Computed values

| formula | space group | system | theory | min. optical phonon freq. at Γ (imag. as negative) [1/cm] |
|---|---|---|---|---|
| MnCo2InN | P4/mmm | - | MACE-MPA-0 (machine-learned potential) | 110.8 |
| KInF3 | R3 | - | PET-MAD-S 1.6+D3(BJ) (machine-learned potential) | 64.93 |
| Rb2Zn2PAs | P3m1 | - | PBEsol | -26.86 |
| Ca6CrSO7 | F-43m | - | CHGNet 0.3.0 (machine-learned potential) | 10.26 |
| Ba2GaNbO6 | P4/mmm | -1.6% [100] uniaxial strain | HSE06 | -145.9 |
| Al4BP5 | I-4m2 | - | GFN1-xTB (tight binding) | 87.30 |
| IrCo8 | I4/mmm | - | PET-OMat-S (machine-learned potential) | 125.5 |
| Cd9Li | Pmmm | - | r²SCAN | 26.38 |
| Li2ZnSiO4 | C2/m | - | rigid-ion Morse (force field) | 91.77 |
| Zr4Mo3 | C2/m | - | EAM (force field) | 105.3 |
| Zn4SSe2Te | P-4m2 | - | PBEsol | 54.54 |
| SrLiAs | P63/mmc | - | PET-OMAD-S (machine-learned potential) | 86.10 |
| Ru4Zn3Sn | I4/mmm | - | HSE06 | 70.74 |
| Ta3TiW2Pt2 | I4mm | - | EAM (force field) | 75.11 |
| Fr3RbAg4 | Pmmm | - | HSE06 | 17.02 |
| BaCoNi3O8 | R-3m | - | PBEsol | 63.56 |